First-principles data

Crystal & Space group & System & Theory & Result \\
\hline
beta-InSe & P63/mmc & Au substituting for Se, 1 in 16 & HSE06+D3(BJ) & theoretical gap between filled and empty levels 0.000 eV \\
ScY$_{3}$Ge$_{8}$ & C222, orthorhombic & - & r²SCAN & mean distance from Sc to its 12 nearest neighbours 3.181 Å \\